Simulation summary

Crystal & Symmetry & System & Theory & ΔE vs. the undeformed cell [meV atom⁻¹] & Tangential stress [GPa] \\
\hline
Ge$_9$Si & No. 119 & +1.5% [100]/[001] shear strain & PBE & 0.896 & 0.825 \\